{"formula": "Sr₂AgIn₃Ga₄", "sg": "P4̄m2, tetragonal", "xc": "DFT-r2SCAN", "formation enthalpy [eV per atom]": -0.40}
{"formula": "Cs₂SeS", "sg": "P2₁/c, monoclinic", "xc": "r2SCAN+rVV10", "formation enthalpy [eV per atom]": -1.13}
{"formula": "Ag₆Au₅Ga", "sg": "Immm, orthorhombic", "xc": "DFT-r2SCAN", "formation enthalpy [eV per atom]": -0.07}
{"formula": "CdScPuO₆", "sg": "P3̄1c, trigonal", "xc": "r2SCAN+U", "formation enthalpy [eV per atom]": -2.48}
{"formula": "K2LiScBr6", "sg": "Fm-3m", "xc": "r2SCAN+rVV10", "formation enthalpy [eV per atom]": -1.92}
{"formula": "Na₂AlCrF₈", "sg": "Cmmm, orthorhombic", "xc": "r2SCAN+U", "formation enthalpy [eV per atom]": -3.30}
{"formula": "Cs₂KCu₂Br₆", "sg": "C2/m, monoclinic", "xc": "r2SCAN+U+rVV10", "formation enthalpy [eV per atom]": -1.28}
{"formula": "Ba₂SrBi₆Ta₆O₂₇", "sg": "Immm, orthorhombic", "xc": "DFT-r2SCAN", "formation enthalpy [eV per atom]": -2.56}
{"formula": "Ta₆Ru₅Pt", "sg": "Immm, orthorhombic", "xc": "DFT-r2SCAN", "formation enthalpy [eV per atom]": -0.38}
{"formula": "IrNb₄S₈", "sg": "P6₃/mmc, hexagonal", "xc": "DFT-r2SCAN", "formation enthalpy [eV per atom]": -1.18}
{"formula": "Ca₈CuZn₂", "sg": "Cm, monoclinic", "xc": "DFT-r2SCAN", "formation enthalpy [eV per atom]": -0.03}
{"formula": "Zr₂(PO₄)₂(SeO₄)", "sg": "Cc, monoclinic", "xc": "DFT-r2SCAN", "formation enthalpy [eV per atom]": -2.50}
{"formula": "Mg₄NF₅", "sg": "C2/m, monoclinic", "xc": "DFT-r2SCAN", "formation enthalpy [eV per atom]": -3.03}
{"formula": "C₁₈H₁₅NO₃", "sg": "P1̄, triclinic", "xc": "r2SCAN+rVV10", "formation enthalpy [eV per atom]": -0.17}
{"formula": "La3Ga4Al7", "sg": "C2/m", "xc": "DFT-r2SCAN", "formation enthalpy [eV per atom]": -0.50}
{"formula": "GdRh₂B₂C", "sg": "I4/mmm, tetragonal", "xc": "DFT-r2SCAN", "formation enthalpy [eV per atom]": -0.66}
{"formula": "TlBe2VF8", "sg": "R-3", "xc": "r2SCAN+U", "formation enthalpy [eV per atom]": -3.16}
{"formula": "YMnCuSi₂", "sg": "I4̄m2, tetragonal", "xc": "DFT-r2SCAN", "formation enthalpy [eV per atom]": -0.61}
{"formula": "RbBaPuCl₆", "sg": "P3̄1c, trigonal", "xc": "r2SCAN+rVV10", "formation enthalpy [eV per atom]": -2.56}
{"formula": "GaPaI₆", "sg": "C2/m, monoclinic", "xc": "r2SCAN+rVV10", "formation enthalpy [eV per atom]": -0.86}
{"formula": "RbAgCO₃", "sg": "Ibca, orthorhombic", "xc": "DFT-r2SCAN", "formation enthalpy [eV per atom]": -1.41}
{"formula": "Hf₄FeCo", "sg": "I422, tetragonal", "xc": "DFT-r2SCAN", "formation enthalpy [eV per atom]": -0.11}
{"formula": "LiCl2", "sg": "P-1", "xc": "r2SCAN+rVV10", "formation enthalpy [eV per atom]": -1.45}
{"formula": "Ti₄Ta₂In₃C₃", "sg": "C2/c, monoclinic", "xc": "DFT-r2SCAN", "formation enthalpy [eV per atom]": -0.71}
{"formula": "SmCo₂P₂", "sg": "I4/mmm, tetragonal", "xc": "DFT-r2SCAN", "formation enthalpy [eV per atom]": -1.02}
{"formula": "AgAuSn₂Te₄", "sg": "P2/m, monoclinic", "xc": "r2SCAN+rVV10", "formation enthalpy [eV per atom]": -0.17}
{"formula": "TlV2WO8", "sg": "C2/m", "xc": "r2SCAN+U", "formation enthalpy [eV per atom]": -2.13}
{"formula": "Y2Ru3Rh", "sg": "R-3m", "xc": "DFT-r2SCAN", "formation enthalpy [eV per atom]": -0.42}
{"formula": "SrMnGe", "sg": "P4/nmm", "xc": "DFT-r2SCAN", "formation enthalpy [eV per atom]": -0.57}
{"formula": "Cu₄NiSe₄", "sg": "I4̄2m, tetragonal", "xc": "DFT-r2SCAN", "formation enthalpy [eV per atom]": -0.19}
{"formula": "CaLaPtCu", "sg": "Amm2, orthorhombic", "xc": "DFT-r2SCAN", "formation enthalpy [eV per atom]": -0.69}
{"formula": "In₂Ti₃S₆", "sg": "P1̄, triclinic", "xc": "DFT-r2SCAN", "formation enthalpy [eV per atom]": -1.26}